Calculations on Ge (space group P4$_3$2$_1$2, no. 96) with DFT (LDA) yield a calculated VBM–CBM gap of 0.2 eV. In experiments on HfSrO3 (cubic perovskite, Pm-3m), the band gap is 6.1 eV. With GW (G₀W₀@LDA), we obtain for HfSrO$_3$ (space group P4mm, no. 99) a calculated VBM–CBM gap of 5.8 eV. In experiments on unstrained ZrO2 (tetragonal, P42/nmc), the band gap is 5.8 eV. Calculations on tetragonal ZrO$_2$ (+4.5% shear deformation between [001] and [100]) with GW (G₀W₀@PBE) yield a calculated VBM–CBM gap of 5.5 eV. Calculations on CoNiCuAl3 (space group P3m1) with TPSS yield a calculated VBM–CBM gap of 0.0 eV. Calculations on WSeO6 (space group P21) with DFT-PBEsol yield a calculated VBM–CBM gap of 0.6 eV. Calculations on ScGaN2 (space group R-3m) (+1% biaxial strain in the (0001) plane, other dimensions held) with PW91 yield a calculated VBM–CBM gap of 1.5 eV. With vdW-DF-C09, we obtain for ZrSi$_4$CGe$_4$ (space group Imm2, no. 44) a calculated VBM–CBM gap of 0.0 eV. Measurements on BaO (phase not stated) find a band gap of 3.8 eV (123 to 303 K). Calculations on BaO (space group P4/nmm, no. 129) with hybrid DFT (HSE06) yield a calculated VBM–CBM gap of 4.7 eV. Experiment gives unstrained SiC (α (mainly 6H), P63mc) a band gap of 2.86 eV (298 K). Calculations on SiC (space group P3m1, no. 156) (-2.4% (10$\bar{1}$0) biaxial strain) with PBE+D4 yield a calculated VBM–CBM gap of 1.7 eV. Calculations on Ti$_2$PbBaO$_6$ (space group P4mm, no. 99) (at the lattice parameters of SrPbTi$_2$O$_6$) with GW (G₀W₀@PBE) yield a calculated VBM–CBM gap of 3.2 eV. Calculations on Al2PAs (space group R3m) (+1% biaxial strain in the (0001) plane, other dimensions held) with revPBE yield a calculated VBM–CBM gap of 1.5 eV. Experimentally, NbAgO3 (phase not stated) has a band gap of 2.8 eV (approximate). Calculations on NbAgO$_3$ (space group R3c, no. 161) with DFT (r2SCAN) yield a calculated VBM–CBM gap of 2.2 eV. Calculations on KNaPbN2 (space group P-4m2) (+1.5% uniaxial strain along [110], other dimensions held) with rev-vdW-DF2 yield a calculated VBM–CBM gap of 0.0 eV. Measurements on SiO2 (amorphous, fused silica) find a band gap of 9.0 eV (298 K). Calculations on moganite (SiO$_2$) with HSE06@PBE yield a calculated VBM–CBM gap of 7.6 eV. With DFT-PBEsol, we obtain for PdCs$_2$I$_2$F$_4$ (space group C2/m, no. 12) (uniaxial strain ∥ [010]: +1%) a calculated VBM–CBM gap of 0.6 eV. Calculations on ReTaS$_2$Te$_2$ (space group P3m1, no. 156) with DFT (LDA) yield a calculated VBM–CBM gap of 0.0 eV.